DFT results

1. Ag3CoF6 (space group P21/c): r2SCAN+U magnetization M 0.00 Bohr magnetons per atom
2. PbGd2Br2 (space group P-3m1): r2SCAN+rVV10 shifted to the HSE06 gap ordinary refractive index at 589 nm 1.45, refractive index at 589 nm for light polarized along c 3.33
3. TaMoIr2 (space group P4/mmm): r²SCAN average Bader charge of Ta 1.44 e, average Bader charge of Mo 0.69 e, average Bader charge of Ir -1.07 e
4. LaZnCl5 (space group C2/c): r2SCAN+rVV10 5d-projected electron count per La site in the occupied bands 1.5, 4f-projected electron count per La site in the occupied bands 0.2, mean energy of the filled lanthanum 4f states measured from the valence band edge -0.73 eV, 3d-projected electron count per Zn site in the occupied bands 10, mean energy of the filled zinc 3d states measured from the valence band edge -4.67 eV, 3p-projected electron count per Cl site in the occupied bands 5.5
5. LiPrHf2N4 (space group Cmcm): r²SCAN 5d-projected electron count per Pr site in the occupied bands 1.5, mean energy of the filled praseodymium 5d states measured from the valence band edge -2.60 eV, 5d-projected electron count per Hf site in the occupied bands 2.0, mean energy of the filled hafnium 5d states measured from the valence band edge -3.10 eV, 2p-projected electron count per N site in the occupied bands 4.2, mean energy of the filled nitrogen 2p states measured from the valence band edge -2.44 eV
6. LaIrSi (space group P213): r²SCAN modulus of rigidity 23.3 GPa, elastic modulus (E) 65.6 GPa, Poisson ratio 0.41, mass per unit volume 9.05 g/cm3, B 118 GPa, universal anisotropy index (5G_V/GR + KV/KR − 6) 0.39
7. YTe2Se (space group Cmcm): r2SCAN+rVV10 abs. cross section per particle volume (small sphere in water, 400–700 nm) 27 μm²/μm³, abs. cross section per particle volume (small sphere in water, 700–1350 nm) 1.1 μm²/μm³
8. TlPb2Ta3O10 (space group P4/mmm): r²SCAN cell volume per atom 14.8 Å3/atom